Simulation summary

LAK on r2SCAN geometries gives an O atom (bonded to 4 In; 3.06 Å from the defect) at interstitial H (charge -1; as a hydroxyl; nearest metals In at 2.6 Å, In at 2.6 Å, In at 2.8 Å, In at 2.9 Å and In at 3.3 Å) in amorphous In-Ga-O with In:Ga = 2:1 (remark: such values missed their lab check; a learned potential made the glass; metals trap two of the electrons, and in HSE06 such forms are almost never as stable as charge +1; the sign means little, as η is near 1) a C_Q(¹⁷O) of 2.53 MHz. r2SCAN meta-GGA predicts that an O atom (bonded to 4 Zn at 1.97 to 2.07 Å) in amorphous 1:3:6 indium-gallium-zinc oxide (defect-free, quenched sample 5) (remark: such values missed their lab check; a learned potential made the glass) has a C_Q(¹⁷O) of -2.98 MHz and an electric-field-gradient (EFG) asymmetry η of 0.21. HSE06 on r2SCAN geometries predicts that an O atom (neighbours Ga at 1.91 Å (which has 3 O), In at 2.20 Å (6 O), In at 2.22 Å (5 O), In at 2.31 Å (6 O); 2.61 Å from the defect) at an O vacancy with one H 3.5 Å away (charge -1; as H on metal; the missing O was bonded to 2 In and 1 Ga; the metals nearest to the vacant site are In at 1.7 Å, In at 1.8 Å, In at 2.1 Å, In at 3.0 Å and In at 3.6 Å) in amorphous 4:1:1 indium-gallium-zinc oxide (remark: such values missed their lab check; a learned potential made the glass; it may ionize in a larger cell; metals trap two of the electrons, and in HSE06 such forms are almost never as stable as charge +1) has a C_Q(¹⁷O) of -1.04 MHz and an electric-field-gradient (EFG) asymmetry η of 0.68. HSE06 on r2SCAN geometries gives an O atom (bonded to 1 In and 2 Ga at 1.87 to 2.10 Å) in amorphous In-Ga-O with In:Ga = 1:5 (defect-free, quenched sample 5) (remark: such values missed their lab check; a learned potential made the glass) a C_Q(¹⁷O) of 5.23 MHz. LAK on r2SCAN geometries gives an O atom (bonded to 3 In and 1 Zn; 2.73 Å from the defect) at an O vacancy holding one H (charge +1; as H on metal; the missing O was bonded to 1 In and 2 Ga; nearest metals Ga at 1.7 Å, Ga at 2.2 Å, In at 2.3 Å, In at 3.0 Å and Zn at 3.4 Å) in amorphous 2:1:1 indium-gallium-zinc oxide (remark: such values missed their lab check; a learned potential made the glass) a C_Q(¹⁷O) of -0.91 MHz. HSE06 on r2SCAN geometries gives an O atom (bonded to 2 In and 1 Ga; 3.79 Å from the defect) at an O vacancy (charge +2; the missing O was bonded to 3 In and 1 Ga; nearest metals Ga at 2.3 Å, In at 2.3 Å, In at 2.4 Å, In at 2.7 Å and Ga at 2.9 Å) in amorphous In-Ga-O with In:Ga = 1:2 (remark: such values missed their lab check; a learned potential made the glass) a C_Q(¹⁷O) of 5.04 MHz. r2SCAN meta-GGA gives an O atom (of a hydroxyl; neighbours Ga at 2.01 Å (which has 4 O), Ga at 2.01 Å (3 O); H at 0.970 Å; 0.97 Å from the defect) at interstitial H (charge -1; as a hydroxyl; nearest metals Ga at 2.4 Å, Ga at 2.5 Å, Ga at 2.6 Å, Ga at 3.1 Å and Ga at 3.2 Å) in amorphous Ga-Zn oxide (Ga:Zn = 5:1) (remark: such values missed their lab check; a learned potential made the glass; metals trap two of the electrons; includes a lasting rearrangement of the glass) a C_Q(¹⁷O) of -6.76 MHz and an electric-field-gradient (EFG) asymmetry η of 0.43. r2SCAN meta-GGA gives an O atom (bonded to 4 Zn; 3.08 Å from the defect) at an O vacancy holding two H (charge +2; as one H on metal and a hydroxyl; the missing O was bonded to 1 In and 2 Zn; nearest metals Zn at 1.9 Å, Zn at 2.0 Å, In at 2.2 Å, Zn at 2.7 Å and Zn at 3.1 Å) in amorphous 5:1:6 indium-gallium-zinc oxide (remark: such values missed their lab check; a learned potential made the glass) a C_Q(¹⁷O) of -2.08 MHz and an electric-field-gradient (EFG) asymmetry η of 0.48. r2SCAN meta-GGA predicts that an O atom (bonded to 2 Ga and 1 Zn; 2.68 Å from the defect) at an O vacancy (charge 0; the missing O was bonded to 2 Ga and 1 Zn; nearest metals Ga at 1.2 Å, Ga at 1.6 Å, Zn at 2.1 Å, Zn at 2.8 Å and Ga at 3.2 Å) in amorphous Ga-Zn oxide (Ga:Zn = 1:1) (remark: such values missed their lab check; a learned potential made the glass) has a C_Q(¹⁷O) of 4.94 MHz and an electric-field-gradient (EFG) asymmetry η of 0.82. HSE06 on r2SCAN geometries gives an O atom (bonded to 1 In, 1 Ga and 2 Zn; 2.87 Å from the defect) at interstitial H (charge -1; as a hydroxyl; nearest metals Zn at 2.4 Å, Ga at 2.4 Å, In at 2.6 Å, In at 2.8 Å and Zn at 3.0 Å) in amorphous 2:1:3 indium-gallium-zinc oxide (remark: such values missed their lab check; a learned potential made the glass; metals trap two of the electrons, and in HSE06 such forms are almost never as stable as charge +1) a C_Q(¹⁷O) of -3.45 MHz. HSE06 on r2SCAN geometries gives an O atom (bonded to 3 In and 1 Zn; 3.91 Å from the defect) at interstitial H (charge -1; as H on metal; nearest metals In at 1.9 Å, In at 2.1 Å, Ga at 2.3 Å, Ga at 2.6 Å and In at 2.8 Å) in amorphous 10:1:1 indium-gallium-zinc oxide (remark: such values missed their lab check; a learned potential made the glass; usually not the lowest form at this charge) a C_Q(¹⁷O) of -2.74 MHz. HSE06 on r2SCAN geometries predicts that an O atom (bonded to 1 In, 2 Ga and 1 Zn; 3.61 Å from the defect) at interstitial H (charge -1; as H on metal; nearest metals Zn at 1.7 Å, Ga at 1.9 Å, Zn at 2.4 Å, Ga at 2.5 Å and In at 3.4 Å) in amorphous 1:2:1 indium-gallium-zinc oxide (remark: such values missed their lab check; a learned potential made the glass; usually not the lowest form at this charge) has a C_Q(¹⁷O) of -2.58 MHz. r2SCAN meta-GGA predicts that an O atom (bonded to 4 In; 2.65 Å from the defect) at an O vacancy holding two H (charge 0; as two H on metals; the missing O was bonded to 4 In; nearest metals In at 2.2 Å, In at 2.2 Å, In at 2.2 Å, In at 2.4 Å and In at 3.7 Å) in amorphous In-Ga-O with In:Ga = 3:1 (remark: such values missed their lab check; a learned potential made the glass) has a C_Q(¹⁷O) of 3.07 MHz and an electric-field-gradient (EFG) asymmetry η of 0.41. r2SCAN meta-GGA gives an O atom (bonded to 3 In and 1 Zn; 3.92 Å from the defect) at interstitial H (charge +1; as a hydroxyl; nearest metals In at 2.4 Å, Zn at 2.4 Å, In at 2.7 Å, Zn at 2.7 Å and In at 2.7 Å) in amorphous In-Zn-O with In:Zn = 1:1 (remark: such values missed their lab check; a learned potential made the glass) a C_Q(¹⁷O) of 2.10 MHz and an electric-field-gradient (EFG) asymmetry η of 0.75. r2SCAN meta-GGA gives an O atom (bonded to 3 Ga; 3.06 Å from the defect) (the lower in coupling of 2 such) at an O vacancy with one H 3.0 Å away (charge -1; as H on metal; the missing O was bonded to 3 Ga; the metals nearest to the vacant site are Ga at 1.5 Å, Ga at 1.8 Å, Ga at 2.3 Å, Ga at 3.2 Å and Ga at 3.5 Å) in amorphous Ga2O3 (remark: such values missed their lab check; a learned potential made the glass; metals trap two of the electrons) a C_Q(¹⁷O) of -4.88 MHz and an electric-field-gradient (EFG) asymmetry η of 0.87. HSE06 on r2SCAN geometries predicts that an O atom (bonded to 1 In, 2 Ga and 1 Zn; 3.58 Å from the defect) at an O vacancy (charge +2; the missing O was bonded to 2 Ga and 1 Zn; nearest metals Zn at 2.1 Å, Ga at 2.4 Å, Zn at 2.9 Å, Ga at 2.9 Å and In at 3.1 Å) in a-InGaZnO₄ (remark: such values missed their lab check; a learned potential made the glass) has a C_Q(¹⁷O) of -2.21 MHz.